DFT results

compound; case; functional; remark; gain of s electrons in the atom's sphere (relative to the same atom without the defect)
amorphous InGaZnO4 (cooled at 270 K/ps); "Ga atom (with a share of the trapped electrons; neighbours O at 1.90, 1.95 and 1.95 Å; nearest metal In at 2.92 Å; 1.5 Å from the defect) at an O vacancy (charge 0; the missing O was bonded to 1 In, 1 Ga and 2 Zn; nearest metals Ga at 1.5 Å, In at 1.9 Å, Zn at 2.2 Å, Zn at 2.5 Å and In at 3.5 Å)"; DFT (r2SCAN); a learned potential made the glass; 0.10